[DFT (r2SCAN)] amorphous-phase Ga₂O₃, Ga atom (bonded to 5 O; 3.86 Å from the defect) at an O vacancy with one H 2.4 Å away (charge -1; as H on metal; the missing O was bonded to 4 Ga; the metals nearest to the vacant site are Ga at 1.2 Å, Ga at 1.5 Å, Ga at 3.2 Å, Ga at 3.4 Å and Ga at 3.4 Å) (remark: not checked against measurements; a learned potential made the glass; metals trap two of the electrons; without the cell's charged background, about 0.2 eV higher per unit of positive charge; with the core hole its sign may differ): initial-state Ga 1s binding-energy shift (relative to its element's mean in the defect-free film) = 0.17 eV, initial-state Ga 1s binding-energy shift (relative to the same atom without the defect) = -0.07 eV
[DFT (r2SCAN)] amorphous indium-gallium oxide (1:5 In:Ga), Ga atom (bonded to 4 O; 2.86 Å from the defect) at interstitial H (charge +1; as a hydroxyl; nearest metals Ga at 2.3 Å, In at 2.4 Å, Ga at 2.5 Å, In at 2.7 Å and Ga at 2.8 Å) (remark: not checked against measurements; a learned potential made the glass; without the cell's charged background, about 0.2 eV higher per unit of positive charge; with the core hole its sign may differ): initial-state Ga 1s binding-energy shift (relative to its element's mean in the defect-free film) = 0.80 eV, initial-state Ga 1s binding-energy shift (relative to the same atom without the defect) = 0.17 eV
[DFT (r2SCAN)] amorphous Ga-Zn oxide (Ga:Zn = 2:1), Ga atom (bonded to 4 O; to 5 O without the defect; 2.37 Å from the defect) at an O vacancy (charge +2; the missing O was bonded to 3 Ga; nearest metals Ga at 2.3 Å, Ga at 2.4 Å, Ga at 2.7 Å, Zn at 2.9 Å and Ga at 3.1 Å) (remark: not checked against measurements; a learned potential made the glass; includes a lasting rearrangement of the glass; without the cell's charged background, about 0.2 eV higher per unit of positive charge; with the core hole its sign may differ): initial-state Ga 1s binding-energy shift (relative to its element's mean in the defect-free film) = 0.05 eV, initial-state Ga 1s binding-energy shift (relative to the same atom without the defect) = 0.23 eV
[DFT (r2SCAN)] amorphous gallium-zinc oxide (5:1 Ga:Zn), Ga atom (bonded to 4 O; to 5 O without the defect; 3.37 Å from the defect) at an O vacancy with one H 2.9 Å away (charge -1; as H on metal; the missing O was bonded to 3 Ga; the metals nearest to the vacant site are Ga at 1.6 Å, Ga at 1.6 Å, Ga at 2.1 Å, Ga at 3.4 Å and Ga at 3.4 Å) (remark: not checked against measurements; a learned potential made the glass; metals trap two of the electrons; without the cell's charged background, about 0.2 eV higher per unit of positive charge; with the core hole its sign may differ): initial-state Ga 1s binding-energy shift (relative to its element's mean in the defect-free film) = 0.16 eV, initial-state Ga 1s binding-energy shift (relative to the same atom without the defect) = 0.10 eV